Computed values

* LiF (space group P6_3/mmc, hexagonal): r²SCAN net magnetic moment μ 0.00 μ_B/atom
* AgCd (space group Pm-3m, cubic): r²SCAN+rVV10 crystal density 9.98 g/cm³, crystal binding energy relative to isolated atoms 2.32 eV/atom, DOS at the Fermi level 0.247 per eV per atom
* half-Heusler ZrIrSb, carriers: holes: full matrix elements in PBEsol, on HSE06's bands hole mobility calculated with full matrix elements 160 cm² V⁻¹ s⁻¹
* Sc2Mo2C3 (space group C2/m), (101) surface: r²SCAN electron work function 3.80 eV
* La3Cu3BiSb3 (space group R3m, rhombohedral): HSE theoretical bandgap 0.00 eV
* Sr5Sb2O2 (space group Ima2, orthorhombic): r²SCAN+rVV10 crystal density 4.50 g/cm³, E_compound − E_competing phases 68 meV atom⁻¹, crystal binding energy relative to isolated atoms 4.36 eV/atom
* BiSnSe3 (space group P21/m): anisotropic Eliashberg theory in PBEsol T_c (aniso. Eliashberg) 2.6 K
* rhombohedral MoB2: r²SCAN ΔE_f -0.45 eV/atom; vs experiment: MoB2 (hexagonal, P6/mmm): formation enthalpy -0.332 eV/atom (298 K)
* Cu2CdSiTe2S2 (space group C2, monoclinic): HSE lattice thermal conductivity along the a axis at room temperature from the Boltzmann transport equation with HSE06 3.22 W/m-K, κ_lat along the b axis at room temperature from the phonon Boltzmann equation in HSE06 3.62 W/m-K, HSE06 κ_ph(300 K) along the crystallographic c axis from the Peierls–Boltzmann equation 3.65 W/m-K, phonon MFP at 50% of cumulative κ_L at room temperature from the HSE06 Boltzmann transport equation 127.6 nm, isotopically pure mean κ_L at room temperature (HSE06, BTE) 3.51 W/m-K, HSE06-BTE ratio of four-phonon to total scattering for heat-conducting modes at room temperature 13.5 %
* cubic perovskite KBiO3: r²SCAN mean atomic volume 14.8 Å³/atom
* α′-Ga2S3 (space group Cc, monoclinic): r²SCAN+rVV10 net magnetic moment μ 0.00 μ_B/atom
* NaCa2Lu2AsS4 (space group C2/m, monoclinic): r²SCAN bulk modulus B_0 63 GPa
* ScBO3 (space group Cmcm, orthorhombic): DD-RSH-CAM theoretical excess of the smallest direct bandgap over the fundamental bandgap at the DD-RSH-CAM level 0.04 eV
* TlMg2SbO6 (space group R3, rhombohedral): r²SCAN+rVV10 ΔE_f -2.03 eV/atom
* Ba2PbTi4SnO12 (space group Pmm2, orthorhombic): MPB, on r²SCAN with the gap of HSE06 smallest centre-to-centre separation of a waveguide pair at λ = 532 nm 622 nm
* CuAl2Si2As5 (space group P1, triclinic): r²SCAN mean atomic volume 21.4 Å³/atom